First-principles data

Task: estimate the transition-state theory on rev-vdW-DF2//r2SCAN+rVV10 result for the reaction AsH3(g) → AsH2* + H* (dissociative adsorption) at the two atoms of one dimer (bare Ge and bare Ge) on clean Si0.5Ge0.5(001)-(2×1) surface of a layer commensurate with the silicon lattice (−2.0% in-plane strain) (cell cross-section 2.36 nm² parallel to the surface) (remark: r2SCAN+rVV10 missed its lab check on barriers; one random arrangement of the alloy).
Answer: log10 of the surface reaction rate constant in s⁻¹, starting from the adsorbed state, at 800 °C 9.0 and log10 of the surface reaction rate constant in s⁻¹, starting from the adsorbed state, at 1000 °C 9.6

Q: What does transition-state theory on rev-vdW-DF2//r2SCAN+rVV10 give for the reaction SiH2Cl2(g) → SiHCl2* + H* (dissociative adsorption) at facing atoms of two dimer rows (bare Si and bare Si) on clean Si(001)-(2×1) (cell cross-section 2.36 nm² parallel to the surface) (remark: r2SCAN+rVV10 missed its lab check on barriers; a state with two lone dangling bonds may have a lower, spin-polarized form)?
A: The log10 of the surface reaction rate constant in s⁻¹, starting from the adsorbed state, at 800 °C is 11.7 and the log10 of the surface reaction rate constant in s⁻¹, starting from the adsorbed state, at 1000 °C is 11.7.

Task: estimate the transition-state theory on r2SCAN+rVV10 result for the reaction O-H* + O-ZnEt* → (O)2Zn* + C2H6 (later ligand exchange; following O-H* + ZnEt2 → O-ZnEt* + C2H6; the grafted Zn is bonded to one O and two OH of the surface) on hydroxylated α-Al2O3(0001), with 15.3 bridging OH per nm² (1.37 nm² cell) (remark: this method missed its lab check on barriers).
Answer: log10[k(100 °C)/s⁻¹] -4.0, log10[k(200 °C)/s⁻¹] -0.5, log10[k(300 °C)/s⁻¹] 1.8 and log10[k(400 °C)/s⁻¹] 3.5

Q: What does transition-state theory on HSE06-D3(BJ)//r2SCAN+rVV10 give for the reaction O-Hf(C5H5)(NMe2)2* + iPrOH → O-Hf(C5H5)(NMe2)(OiPr)* + HNMe2 (co-reactant's ligand exchange; following O-H* + HfCp(NMe2)3 → O-Hf(C5H5)(NMe2)2* + HNMe2; the grafted Hf is bonded to one O of the surface) on hydroxylated (101) surface of α-cristobalite SiO2, 4.9 OH nm⁻², all single silanols (cell cross-section 1.63 nm² parallel to the surface) (remark: r2SCAN+rVV10 missed its lab check on barriers; a higher saddle may lie on the way; a lower path may exist)?
A: The log10 of the surface reaction rate constant in s⁻¹, starting from the adsorbed state, at 100 °C is 0.9, the log10 of the surface reaction rate constant in s⁻¹, starting from the adsorbed state, at 200 °C is 3.5, the log10 of the surface reaction rate constant in s⁻¹, starting from the adsorbed state, at 300 °C is 5.1 and the log10 of the surface reaction rate constant in s⁻¹, starting from the adsorbed state, at 400 °C is 6.3.

Q: What does transition-state theory on RPBE//r2SCAN+rVV10 give for the etch step (*Ge)GeCl3 → *GeCl + GeCl2(g) (GeCl2 leaving; once the site has reacted with 2 Cl2) on Ge(100)(2×1)-Cl, one Cl atop each dimer atom (simulation cell with a 1.28 nm² cross-section parallel to the surface) (remark: r2SCAN+rVV10 missed its lab check on barriers; includes the strain of a crowded layer)?
A: The lg(k/s⁻¹) for passage over the barrier at 25 °C is 7.0, the lg(k/s⁻¹) for passage over the barrier at 250 °C is 9.5 and the lg(k/s⁻¹) for passage over the barrier at 600 °C is 10.8.

Task: estimate the transition-state theory on rev-vdW-DF2//r2SCAN+rVV10 result for the etch step (*N)2(*NH)TiF + HF(g) + H2O(g) → (*N)2TiF2···*NH2 + H2O(g) (HF adding across the Ti-N back bond (to *NH), with H2O as the proton's relay; Ti in place of the reacting Si atom) on β-phase Si3N4 (0001) surface functionalized with NH2 at 6.0 groups/nm² and NH at 6.0 groups/nm² (computational cell spanning 1.50 nm² in the surface plane) (remark: r2SCAN+rVV10 missed its lab check on barriers; a lower path may exist).
Answer: log10 k (k in s⁻¹, reaction from the adsorbed state, 25 °C) -0.3, log10 k (k in s⁻¹, reaction from the adsorbed state, 250 °C) 5.1 and log10 k (k in s⁻¹, reaction from the adsorbed state, 600 °C) 8.1

Task: estimate the transition-state theory on HSE06-D3(BJ)//r2SCAN+rVV10 result for the reaction Si2H6(g) → SiH3* + SiH3* (dissociative adsorption) at the two atoms of one dimer (bare Si and bare Si) on Si(001) 2×1 surface, H-terminated away from the reaction site, with one C atom immediately beneath the site (cell cross-section 2.36 nm² parallel to the surface) (remark: r2SCAN+rVV10 missed its lab check on barriers; a lower path may exist).
Answer: log10 of the surface reaction rate constant in s⁻¹, starting from the adsorbed state, at 800 °C 10.1 and log10 of the surface reaction rate constant in s⁻¹, starting from the adsorbed state, at 1000 °C 10.5

Q: What does transition-state theory on HSE06-D3(BJ)//r2SCAN+rVV10 give for the reaction AlCl3(g) → AlCl2* + Cl* (dissociative adsorption; AlCl2 goes to the N atom and Cl to the Ga atom) at two bonded surface atoms (bare Ga and bare N) on clean GaN(11-20) slab (calculated in a cell of 1.14 square nanometers) (remark: r2SCAN+rVV10 missed its lab check on barriers)?
A: The base-10 logarithm of the forward reaction rate constant (s⁻¹) from the adsorbed complex at 700 °C is 4.7, the base-10 logarithm of the forward reaction rate constant (s⁻¹) from the adsorbed complex at 900 °C is 6.2 and the base-10 logarithm of the forward reaction rate constant (s⁻¹) from the adsorbed complex at 1100 °C is 7.2.

Task: estimate the transition-state theory on HSE06-D3(BJ)//r2SCAN+rVV10 result for the reaction SiH2Cl* → SiHCl* + H* (decomposition of an adsorbed fragment; the group's H moves to a surface Si atom that is three or more bonds from its site, and its Si atom bonds to a surface Si atom that is two bonds from its site) at the two atoms of one dimer (Si-SiH2Cl and Si-Cl) on otherwise bare Si(001)-2×1 with one P atom in the nearest like top site that isn't bonded to the site (cell cross-section 2.36 nm² parallel to the surface) (remark: r2SCAN+rVV10 missed its lab check on barriers; a bare dimer is flat rather than buckled in some state; a lower path may exist; its electronic state is in doubt).
Answer: log10[k(400 °C)/s⁻¹] 5.5, log10[k(600 °C)/s⁻¹] 7.2, log10[k(800 °C)/s⁻¹] 8.2 and log10[k(1000 °C)/s⁻¹] 9.0

Task: estimate the transition-state theory on HSE06-D3(BJ)//r2SCAN+rVV10 result for the reaction O-H* + O-Sn(NMe2)3* → (O)2Sn(NMe2)2* + HNMe2 (later ligand exchange; following O-H* + Sn(NMe2)4 → O-Sn(NMe2)3* + HNMe2; the grafted Sn is bonded to two O of the surface) on amorphous InGaZnO4 with 6.9 OH per nm² (1.16 nm² cell) (remark: r2SCAN+rVV10 missed its lab check on barriers; one patch of a glass that a learned potential made; the products lie above the transition state).
Answer: log10[k(100 °C)/s⁻¹] -0.1, log10[k(200 °C)/s⁻¹] 2.5, log10[k(300 °C)/s⁻¹] 4.1 and log10[k(400 °C)/s⁻¹] 5.3

Q: What does transition-state theory on ωB97M-V//r2SCAN+rVV10 give for the reaction SiCl2(g) + Cl* → SiCl3* (insertion in a surface bond) at a surface Si atom on Cl-covered Si0.75Ge0.25(001)-2×1, coherently strained to Si (−1.0% in-plane strain) (cell cross-section 2.36 nm² parallel to the surface) (remark: not checked against measurements; one random arrangement of the alloy)?
A: The log10 of the surface reaction rate constant in s⁻¹, starting from the adsorbed state, at 800 °C is 9.2.

Q: What does transition-state theory on rev-vdW-DF2//r2SCAN+rVV10 give for the reaction MoCl5 → MoCl4* + Cl* (dissociative adsorption) on Au(111) surface, no adsorbates or surface termination groups (cell cross-section 1.16 nm² parallel to the surface) (remark: r2SCAN+rVV10 missed its lab check on barriers)?
A: The log10 of the surface reaction rate constant in s⁻¹, starting from the adsorbed state, at 100 °C is 7.1, the log10 of the surface reaction rate constant in s⁻¹, starting from the adsorbed state, at 200 °C is 8.2, the log10 of the surface reaction rate constant in s⁻¹, starting from the adsorbed state, at 300 °C is 9.0 and the log10 of the surface reaction rate constant in s⁻¹, starting from the adsorbed state, at 400 °C is 9.5.

Q: What does transition-state theory on rev-vdW-DF2//r2SCAN+rVV10 give for the ligand transfer O* + NbF5 → O-NbF4* + F*, which hands F to a top In atom (originally bonded to 5 O) on bare bixbyite In2O3(111) surface (simulation cell with a 1.78 nm² cross-section parallel to the surface) (remark: not checked against measurements; a higher saddle may lie on the way)?
A: The log10 of the surface reaction rate constant in s⁻¹ at 150 °C, from the adsorbed state is 0.5, the log10 of the surface reaction rate constant in s⁻¹ at 250 °C, from the adsorbed state is 2.8 and the log10 of the surface reaction rate constant in s⁻¹ at 350 °C, from the adsorbed state is 4.4.

Task: estimate the transition-state theory on RPBE//r2SCAN+rVV10 result for the ligand transfer F* + AlH(CH3)2 → H* + AlF(CH3)2, which hands H to a top Zn atom (originally bonded to 4 F and 1 O) on surface-fluorinated wurtzite ZnO(10-10), θ(F) = 11.9 nm⁻² (simulation cell with a 1.34 nm² cross-section parallel to the surface) (remark: r2SCAN+rVV10 missed its lab check on barriers; a lower path may exist; the products lie above the transition state; the surface is metastable, as it has a lower form).
Answer: log10 of the surface reaction rate constant in s⁻¹ at 150 °C, from the adsorbed state 9.4, log10 of the surface reaction rate constant in s⁻¹ at 250 °C, from the adsorbed state 10.2 and log10 of the surface reaction rate constant in s⁻¹ at 350 °C, from the adsorbed state 10.7

Q: What does transition-state theory on rev-vdW-DF2//r2SCAN+rVV10 give for the reaction MoCl5 → MoCl4* + Cl* (dissociative adsorption) on bare TiN(100) (1.16 nm² cell) (remark: r2SCAN+rVV10 missed its lab check on barriers; its electronic state is in doubt)?
A: The log10 of the surface reaction rate constant in s⁻¹, starting from the adsorbed state, at 100 °C is 1.2, the log10 of the surface reaction rate constant in s⁻¹, starting from the adsorbed state, at 200 °C is 3.7, the log10 of the surface reaction rate constant in s⁻¹, starting from the adsorbed state, at 300 °C is 5.3 and the log10 of the surface reaction rate constant in s⁻¹, starting from the adsorbed state, at 400 °C is 6.4.